Calculated properties

MS-B86bl gives CaHgPH (space group R-3m, #166) a m<sub>h</sub>* (harmonic average over directions) of 0.117 mₑ. rVV10 predicts that CH4N2Se (space group P-421m) (+3% biaxial strain in the (001) plane) (remark: doubtful) has a m<sub>h</sub>* (harmonic average over directions) of 2.239 mₑ.